compound  symmetry  case  method  remark  result
gaseous In(SH)2  -  name: bis(sulfanyl)indium  CCSD(T)//ωB97X-D3(BJ)  not checked against measurements  vertical ionization energy 8.01 eV; adiabatic ionization potential 7.18 eV; EA (vertical) 2.15 eV; AEA 2.69 eV; VDE of the anion 3.03 eV
[Co(HO<sub>2</sub>)(OH)(H<sub>2</sub>O)<sub>4</sub>](aq)  -  octahedral, quartet, ligand bound by 1 O, protonated at O; ligand, in any protonation state: peroxide  ωB97M-V/SMD//B3LYP-D4 with no outer waters  -  Co IAO atomic charge 1.37 e; partial charge of the coordinated HO<sub>2</sub> group in the intrinsic atomic orbital basis -0.88 e; mean IAO charge of the aqua ligands 0.06 e; q<sub>IAO</sub>(OH ligand) -0.74 e; most positive H atomic charge (IAO) 0.430 e; Co spin population 2.75
gas-phase reaction VHCl3 → VCl3 + H  -  -  PBE0-D3(BJ)  not checked against measurements  bond dissociation enthalpy at 298 K 162.3 kJ/mol; molar reaction entropy Δ_rS_m at 298 K and 1 bar 105 J/(mol K)
TS of the protolysis Ga(CH<sub>3</sub>)<sub>3</sub>(g) + HCOOH(g) → Ga(HCOO)(CH<sub>3</sub>)<sub>2</sub>(g) + CH<sub>4</sub>(g)  -  singlet pathway  ωB97X-D3(BJ)  -  imaginary frequency magnitude 1158 cm⁻¹; Hirshfeld fragment charge (first reactant) 0.03 e
aqueous cleavage of the Si-H bond of Si(AsH2)(SiH3)(OH)-H (a cluster model of silicon with arsenic) by HF  -  3 added explicit waters, c(etchant) = 1 mol/L, along the associative path  LC-ωPBE-D3(BJ)/SMD//B3LYP-D4  this method missed its lab check  ΔG of the reactant complex vs. separated reactants (25 °C) 17.8 kJ/mol; ΔG‡(TS1) vs. separated reactants (Si–F formation + H transfer, 25 °C) 58.7 kJ/mol; G(adduct intermediate) − G(separated reactants) at 25 °C 51.0 kJ/mol; ΔG(TS2, Si–H cleavage + H transfer) vs. separated reactants at 25 °C 68.2 kJ/mol; product-complex free energy at 25 °C, referenced to the free reactants -65.8 kJ/mol
fluorinated m-ZrO<sub>2</sub>(-111) (18.0 F/nm²) with adsorbed ClF<sub>3</sub>  -  molecular adsorption, coverage 0.75 nm⁻²  r²SCAN+rVV10  partly dissociated, with a bond stretched by over 18%; the surface is metastable, as it has a lower form; a bond of the surface opens  deformation energy of the substrate 0.77 eV; deformation energy of the adsorbate 0.62 eV; interaction energy between the deformed adsorbate and the deformed surface -2.33 eV; nonlocal dispersion contribution to the adsorption energy -0.25 eV; ΔE<sub>ZPE</sub> on adsorption 0.04 eV; highest-frequency harmonic mode of the adsorbate 750 cm⁻¹
gaseous Sb2  -  name: diantimony  ωB97M-V//ωB97X-D3(BJ)  -  energy of the optimised cation relative to the vertically ionised molecule -0.14 eV; ΔE<sub>relax</sub> (anion, neutral geometry → anion geometry) -0.13 eV
4H-SiC  -  H<sub>i</sub>–P<sub>C</sub> pair, 4H polytype, charge 0, Cs symmetry, local vibrational mode: the highest of 3, mainly a stretch of Si-H  r²SCAN  -  harmonic frequency 2011 cm⁻¹; harmonic wavenumber with deuterium substituted for the hydrogen atom of the defect 1439 cm⁻¹
Si(100)-(2×1) bearing one H and one OH per dimer, with the OH groups lined up along one side of the row  -  etch step (*Si)2(*SiH)Si(OH) + HF(g) → (*Si)2SiF(OH) + *SiH2 (HF breaking the Si-Si dimer bond), periodic surface cell, 1.18 nm² in area  rev-vdW-DF2//r²SCAN+rVV10  r2SCAN+rVV10 missed its lab check on barriers; a higher saddle may lie on the way; a lower path may exist  forward activation barrier starting from the adsorbed reactant 1.76 eV; E<sub>TS</sub> relative to the separated reactants 1.06 eV; reverse activation energy 2.41 eV
gaseous Ru(O2CH)2⁺  -  quartet, cation of: bis(formato)ruthenium  ωB97X-D3(BJ)  -  distance from the ruthenium centre to a ligand oxygen atom 2.012 Å; smallest oxygen–ruthenium–oxygen angle 64 degrees; largest O–Ru–O bond angle 180 degrees
monoclinic (P21/c) Hf0.5Zr0.5O2 with Gd on 6.25% of the cation sites, Ge on 3.12% of the cation sites and compensating vacancies on 1.56% of the O sites  -  stress-free, one quasi-random Zr15Hf14Gd2GeO63 cell  r²SCAN+rVV10  -  effective coordination number of Ge 4.6; average bond distance of Ge to its bonded neighbors 1.856 Å; effective coordination number of O 3.3; average bond distance of O to its bonded neighbors 2.123 Å
Ta at the (20-21)[1-210] symmetric tilt grain boundary in hcp Ru  -  substituting for Ru, 4.18 solute atoms per nm²  LAK + Landauer transport  the same calculation in r2SCAN missed its lab check on pure metals' clean boundaries; may not be converged  Δγ<sub>GB</sub> (specific resistance change from the clean GB) 0.122 fΩ m²; AR 0.588 fΩ m²; average probability of electron reflection 46.9 %; ballistic Landauer conductance per unit area 0.7980 ×10¹⁵ S/m²
a-Si<sub>3</sub>N<sub>4</sub> surface bearing 4.3 NH<sub>2</sub> groups and 4.3 NH groups per nm²  -  reaction [C5H9O2]* + MoO2Cl2 → Cl* + [C5H9O2]MoO2Cl at a full inhibitor layer of pivalic acid (bound by tBuCOOH + NH2* → C5H9O2* + NH3; 3.4 per nm²), 1.16 nm² of surface per supercell  optB88-vdW//r²SCAN+rVV10  not checked against measurements; its edge-sharing tetrahedra may be unusually reactive; one patch of a glass that a learned potential made; the slab has a lower form  overall reaction energy, separated reactants to separated products 0.47 eV
a regular O atom near the interface of amorphous SiO2 on amorphous InGaZnO4  -  6.3 Å into the amorphous InGaZnO4 from interface 2, total charge +1, reaction: O-H → H on another O, sought towards the channel's middle  HISS  one path at one site in one model; not checked against measurements  forward energy barrier 0.10 eV; reverse activation energy 0.08 eV; reaction energy (negative = exothermic) 0.02 eV
hydroxylated wurtzite ZnO(0001), with 5.6 bridging OH per nm²  -  surface Zn atom (bonded to 3 O, and to Cl of the adsorbate; 1.4 Å below the adsorbate-free surface's top heavy atom) beside the adsorbed product of the step O-H* + AlCl3 → O-AlCl2* + HCl, coverage 0.92 per nm²  HSE06 ΔSCF on r²SCAN+rVV10 geometries  its lab check passed, but had no case like this; the slab has an unscreened polarization field; the slab's own field lowers the top's lines by roughly 0.2 eV against the substrate's; its calibration, in a metal, may not carry over; the product may have lower forms  Zn 2p3/2 core-electron binding energy (CEBE) from the adsorbate-free substrate's vacuum level on a scale anchored to one measured line 1024.55 eV
second intermediate in the aqueous cleavage of the Si-O bond of Si(OSiH3)2F-OSiH3 (a cluster model of SiO2) by two HF  -  3 further explicit waters, etchant at 1 mol/L, its parts already together, associative path; at this point: adduct  B3LYP-D4/C-PCM  -  Si–O_LG distance (LG: leaving group) 1.907 Å
the gas-phase dissociation Ir(iPr-amd) → Ir + iPr-amd  -  iPr-amd: N,N'-diisopropylacetamidinato  PBE0-D3(BJ)//ωB97X-D3(BJ)  not checked against measurements; includes a large, rough spin-orbit shift  ΔE<sub>diss</sub>(0 K) 3.08 eV
amorphous In-Ga oxide (In:Ga = 1:1)  -  In atom (bonded to 5 O; 3.96 Å from the defect) at interstitial H (charge -1; as a hydroxyl; nearest metals In at 2.4 Å, Ga at 2.5 Å, In at 2.5 Å, In at 2.7 Å and Ga at 3.0 Å)  r²SCAN  not checked against measurements; a learned potential made the glass; metals trap two of the electrons, and in HSE06 such forms are almost never as stable as charge +1; includes a lasting rearrangement of the glass; without the cell's charged background, about 0.2 eV higher per unit of positive charge; with the core hole its sign may differ  initial-state In 1s core-level binding energy shift relative to the In average in the defect-free film 0.04 eV; initial-state indium 1s core-electron binding energy minus that of the same atom without the defect -0.15 eV
a-SiN:H with 20 at.% H (Si<sub>44</sub>N<sub>62</sub>H<sub>26</sub> model)  -  reaction Si-H + H2 → Si-H + H2 of one molecule with one Si-H bond, at the bond with the lowest-energy activated complex found  r²SCAN on r²SCAN+rVV10 geometries  barely checked against measurements; the glass is a bond-switching model; probably about 0.2 eV too low, to judge by coupled cluster on molecules  activation energy relative to the molecule's lowest-energy state next to the bond 1.86 eV
HfO<sub>2</sub>:Gd,F (antipolar Pbca, Gd = 3.12% of cations, F = 1.56% of anions)  -  fully relaxed Hf<sub>31</sub>GdO<sub>63</sub>F supercell, one special quasi-random structure  r²SCAN  not checked against measurements  energy relative to the polar o-phase (Pca2_1) -14.3 meV per formula unit
Ni2Si  Pnma  Co on Ni's site, the 4c Ni site whose nearest neighbor is Si at 2.29 Å  PBEsol + defect scattering theory  not checked against measurements  direction-averaged residual resistivity per atomic percent in the dilute limit 3.71 μΩ cm per at.%
the reaction NH3* + O* → NH2* + OH* on Ni/Si-terminated NiSi(111)  -  -  harmonic transition-state theory on optB88-vdW//rev-vdW-DF2  the same calculation in rev-vdW-DF2 missed its lab check on barriers  log10 of the site-normalized forward rate constant in s⁻¹ at unit coverages, 200 °C 6.9; log10 of the site-normalized forward rate constant in s⁻¹ at unit coverages, 300 °C 7.8; log10 of the site-normalized forward rate constant in s⁻¹ at unit coverages, 400 °C 8.4; log10 of the reverse reaction rate per site in s⁻¹ at unit coverages and 300 °C 5.8
CsCl-type NiAl(110) with 7.5 H atoms per nm², deposited at random and annealed  -  mean of 2 samples, 93 Å² surface cell  r²SCAN + Boltzmann transport  this method missed its lab check on pure metals; the samples are probably one ordered structure  surface diffuseness 1 − p (0 = fully specular) 0.783; Δρ·d per surface, thick-film limit, averaged over current directions 10.85 μΩ cm nm; one surface's contribution to (ρ − ρ<sub>0</sub>)d in a thick film with current along [001] 8.05 μΩ cm nm; one surface's contribution to (ρ − ρ<sub>0</sub>)d in a thick film with current along [1-10] 13.65 μΩ cm nm
CNH* → NH* + C* on Co/Si-terminated CoSi(100)  -  -  rev-vdW-DF2  not checked against measurements; the surface itself rearranges  reaction energy at infinite separation of the adsorbed species 0.76 eV
single La interstitial in amorphous SiO<sub>2</sub> containing one OH group for every six Si atoms  -  averaged over the lowest-energy site in each cell  DD-PBE0 on r²SCAN geometries  not checked against measurements; the glass is a bond-switching model  (3+/+) charge transition level above the VBM 4.58 eV
α-Al<sub>2</sub>O<sub>3</sub>  -  C<sub>O</sub> center, q = +3, S = 1/2, approximately C1 symmetry  r²SCAN on HSE06 geometries  -  sum of Al atomic spin populations 0.10 electrons; sum of C atomic spin populations 0.61 electrons; sum of O atomic spin populations 0.29 electrons
a-In–Ga–Zn–O with cation ratio In:Ga:Zn = 1:3:2  -  Ga atom (bonded to 4 O; 3.64 Å from the defect) at interstitial H (charge +1; as a hydroxyl; nearest metals Ga at 2.3 Å, Zn at 2.7 Å, In at 2.7 Å, Ga at 2.9 Å and In at 2.9 Å)  HSE06 on r²SCAN geometries  such values missed their lab check; a learned potential made the glass  C_Q(⁷¹Ga) -14.2 MHz
gas-phase reaction Zr(NHtBu)4 → Zr(NH2)(NHtBu)3 + Me2C=CH2  -  -  transition-state theory on PBE0-D3(BJ)  not checked against measurements  lg(k∞/s⁻¹) at T = 200 °C -16.4; lg(k∞/s⁻¹) at T = 300 °C -11.2; lg(k∞/s⁻¹) at T = 400 °C -7.5
single As adatom on clean InAs(110)  -  -  r²SCAN+rVV10  -  nearest-neighbour distance to As at the preferred adsorption site 2.43 Å; h<sub>ad</sub> at the global-minimum site (zero at the clean surface's outermost atom) 1.04 Å; Bader charge at the preferred adsorption site -0.27 e; abs(m<sub>s</sub>) of the adatom from Hirshfeld partitioning, lowest-energy adsorption site 0.63 μB
a-In–Ga–Zn–O with cation ratio In:Ga:Zn = 1:4:1  -  O atom (bonded to 2 Ga and 1 Zn at 1.81 to 1.89 Å), undefected host, quenched structure no. 1  r²SCAN with semicore states  such values missed their lab check; a learned potential made the glass  C_Q (e²qQ/h) of ¹⁷O 5.77 MHz
Hf<sub>0.5</sub>Zr<sub>0.5</sub>O<sub>2</sub>:Ca (Pca2₁, 3.12% cation-site substitution, 1.56% of O sites vacant for charge balance)  -  polar-phase (001) in-plane lattice, ε<sub>∥</sub> = +3%, this phase in its lowest-energy epitaxial orientation, single quasirandom Zr<sub>16</sub>Hf<sub>15</sub>CaO<sub>63</sub> supercell  r²SCAN+rVV10  -  effective coordination number of O 3.3; average bond distance of O to its bonded neighbors 2.146 Å
dissociation of adsorbed PF<sub>3</sub> into PF<sub>2</sub>* and F* on Al-terminated RuAl(100)  -  -  harmonic transition-state theory on optB88-vdW//rev-vdW-DF2  the same calculation in rev-vdW-DF2 missed its lab check on barriers; the saddle has no imaginary mode on a rigid slab  log10 of the reverse reaction rate per site in s⁻¹ at unit coverages and 300 °C 8.5; base-10 logarithm of the reactive sticking coefficient at 300 °C 0.0